First-principles data

formula & space group & functional & net magnetic moment μ [μB per atom] \\
\hline
alpha-GeTe & R3m & DFT (PBE) & 0.0 \\